We ran HSE06 on Fe₂Pd₃Cu [P4/mmm] (remark: doubtful: the run may have ended in a false, metastable or unconverged electronic or spin state) and found that its softest optical mode frequency at q = 0 (negative if unstable) is -217.5 1/cm.
We ran r²SCAN on hafnon (HfSiO₄) and found that its softest optical mode frequency at q = 0 (negative if unstable) is 144.5 1/cm.
We ran r²SCAN on AlBAs₂ [P-4m2] (biaxially strained by +0.5% in the (001) plane) and found that its softest optical mode frequency at q = 0 (negative if unstable) is 132.8 1/cm, its Tr(κ_L)/3 at 300 K is 82.49 W/mK, its lattice thermal conductivity perpendicular to the c axis at 300 K is 86.75 W/mK, its κ_L along the c axis at 300 K is 73.96 W/mK and its lattice thermal conductivity (κ_xx + κ_yy + κ_zz)/3 at 300 K with one isotope per element is 83.66 W/mK.
When Mg3Cd2O5 [Immm] is calculated with GGA-PBEsol, the softest optical mode frequency at q = 0 (negative if unstable) is 89.23 1/cm, the Tr(κ_L)/3 at 300 K is 7.869 W/mK and the lattice thermal conductivity (κ_xx + κ_yy + κ_zz)/3 at 300 K with one isotope per element is 7.977 W/mK.
When ordered Al₀.₅In₀.₅Sc [Pmmm] is calculated with GGA-PBEsol, the softest optical mode frequency at q = 0 (negative if unstable) is 129.9 1/cm, the electron-phonon coupling strength λ is 0.228 and the 300 K electron mean free path is 5.935 nm.
When Cu₂HgTe₂ [Pmmn] is calculated with PET-OMat-S (machine-learned potential), the softest optical mode frequency at q = 0 (negative if unstable) is 23.59 1/cm.
We ran r²SCAN on Ba₂Sn [I4/mmm] (remark: doubtful: it relaxed to a cell whose proportions differ from the given one's by over 8%) and found that its softest optical mode frequency at q = 0 (negative if unstable) is 55.59 1/cm.
When MgBe2SeS2 [Cc] (-1.2% uniaxial strain along [001]) is calculated with SG4, the softest optical mode frequency at q = 0 (negative if unstable) is 83.56 1/cm.